DFT results

We ran HSE06 at r2SCAN's lattice on the B_Ga–S_N pair in wurtzite gallium(III) nitride (P6_3mc, No. 186) (Cs geometry, charge q = +1) and found that its mean distance from B to 3 N neighbours (for the defect's B) is 1.594 Å.